## transition state of the gas-phase oxidative addition Rh(Me-amd)(CO) + HF → RhH(Me-amd)F(CO), singlet path; Me-amd: N,N'-dimethylacetamidinate
ωB97X-D3(BJ) results
interatomic distance R(F-H) of the cleaving bond: 1.38 Å
Mayer bond order for the F-H bond being cleaved: 0.32
r(Rh–F) for the bond being formed: 2.07 Å
MBO of the forming Rh–F bond: 0.40
r(Rh–H) for the bond being formed: 1.55 Å
MBO of the forming Rh–H bond: 0.70